WVCN in P3m1, #156, +1.6% uniaxial strain along [11-20], other dimensions held; rev-vdW-DF2; density of states within about 0.2 eV of the Fermi level: 0.227 states/eV per atom; mean Fermi velocity: 2.644 10⁵ m/s
Co₂BaGe₂ in I4/mmm, #139; SOGGA; density of states within about 0.2 eV of the Fermi level: 0.404 states/eV per atom
SnZnTi₂ in P4/mmm, #123; LDA; density of states within about 0.2 eV of the Fermi level: 0.953 states/eV per atom; mean Fermi velocity: 2.711 10⁵ m/s
Al₄Ir₅Ge in P4/mmm, #123, -1% uniaxial strain along [110]; PBEsol; density of states within about 0.2 eV of the Fermi level: 0.315 states/eV per atom; uniaxial stress, positive in tension: -1.324 GPa
InMn₄Nb in F4̄3m, #216; rSCAN; density of states within about 0.2 eV of the Fermi level: 0.669 states/eV per atom; spin polarisation near the Fermi level: 0.56 %; largest spin moment on one atom: 3.778 μB
Pt₄HfYGe₂ in P6̄m2, #187; WC; density of states within about 0.2 eV of the Fermi level: 0.207 states/eV per atom
La2Rh6BC in Fm-3m, on the lattice of Sm2Rh6BC; MS1; density of states within about 0.2 eV of the Fermi level: 0.520 states/eV per atom
Ga₂InTi₃ in P4/mmm, #123; rSCAN; density of states within about 0.2 eV of the Fermi level: 0.635 states/eV per atom
AsTe₂ in C2/m, #12; LDA; density of states within about 0.2 eV of the Fermi level: 0.424 states/eV per atom
HfTiSe2Te2 in P2/m; optB88-vdW; density of states within about 0.2 eV of the Fermi level: 0.286 states/eV per atom; shear modulus (Hill average): 18.47 GPa; Young's modulus (Hill average): 46.15 GPa; Poisson's ratio (Hill average): 0.249
Nb₃ZrC₂N₂ in P3m1, #156, on the lattice of TaNb3C2N2; HSE06; density of states within about 0.2 eV of the Fermi level: 0.453 states/eV per atom
GaMoTi₂ in P4/mmm, #123; r2SCAN; density of states within about 0.2 eV of the Fermi level: 0.608 states/eV per atom; mean Fermi velocity: 3.849 10⁵ m/s; shear modulus (Hill average): 60.83 GPa; Young's modulus (Hill average): 160.9 GPa; elastic constant C11: 244.7 GPa; elastic constant C12: 118.5 GPa
ScCo2ZnGe2 in P-3m1; PBEsol; density of states within about 0.2 eV of the Fermi level: 0.596 states/eV per atom; shear modulus (Hill average): 60.26 GPa; Young's modulus (Hill average): 157.1 GPa; elastic constant C11: 273.4 GPa; elastic constant C12: 111.8 GPa; elastic constant C13: 74.50 GPa
PtMn₂Mo in P4/mmm, #123; TM (remark: doubtful: it relaxed to a cell whose proportions differ from the given one's by over 8%); density of states within about 0.2 eV of the Fermi level: 0.767 states/eV per atom; mean Fermi velocity: 2.948 10⁵ m/s; spin polarisation near the Fermi level: -39.60 %; largest spin moment on one atom: 2.603 μB
NbZrCSi in P3̄m1, #164, on the lattice of ZrNbCGe; r2SCAN+D3(BJ)-ATM; density of states within about 0.2 eV of the Fermi level: 0.383 states/eV per atom
In4NAs3 in P3m1, on the lattice of In4NP3; vdW-DF; density of states within about 0.2 eV of the Fermi level: 0.093 states/eV per atom
NiBaPF in P4/nmm, #129, +1.6% biaxial strain in the (001) plane; BEEF-vdW; density of states within about 0.2 eV of the Fermi level: 0.423 states/eV per atom; energy relative to the unstrained cell: 2.168 meV/atom; mean in-plane stress, positive in tension: 1.522 GPa
PtScMg in Cmcm, #63, -4.5% biaxial strain in the (001) plane; PBEsol; density of states within about 0.2 eV of the Fermi level: 0.630 states/eV per atom; energy relative to the unstrained cell: 43.41 meV/atom; mean in-plane stress, positive in tension: -8.586 GPa
BaLaCoSe4 in I4mm; PBEsol; density of states within about 0.2 eV of the Fermi level: 0.539 states/eV per atom; shear modulus (Hill average): 20.84 GPa; Young's modulus (Hill average): 55.54 GPa; elastic constant C11: 86.05 GPa; elastic constant C12: 46.94 GPa; elastic constant C13: 38.49 GPa
MoRuAl in I4mm; TM; density of states within about 0.2 eV of the Fermi level: 0.507 states/eV per atom; mean Fermi velocity: 4.414 10⁵ m/s; Drude plasma energy (mean over directions): 4.593 eV; Drude plasma energy (in the basal plane): 4.677 eV; Drude plasma energy (along c): 4.420 eV; resistivity times mean free path, ρλ (mean over directions): 11.88 10⁻¹⁶ Ω m²
Cu₂VZrGe₄ in P4mm, #99, on the lattice of NbVCu2Ge4; OFR2; density of states within about 0.2 eV of the Fermi level: 0.250 states/eV per atom
Au₂CaSi₂ in I4/mmm, #139, on the lattice of CaAu2Ge2; HSE06; density of states within about 0.2 eV of the Fermi level: 0.259 states/eV per atom
Cu₄NiCa in P6̄m2, #187; r2SCAN; density of states within about 0.2 eV of the Fermi level: 0.349 states/eV per atom; Drude plasma energy (mean over directions): 4.934 eV; Drude plasma energy (in the basal plane): 4.845 eV; Drude plasma energy (along c): 5.106 eV; resistivity times mean free path, ρλ (mean over directions): 13.37 10⁻¹⁶ Ω m²; resistivity times mean free path, ρλ (in the basal plane): 14.30 10⁻¹⁶ Ω m²
TaWSe2Te2 in P3m1, +0.5% biaxial strain in the (0001) plane; v2-sregTM; density of states within about 0.2 eV of the Fermi level: 0.497 states/eV per atom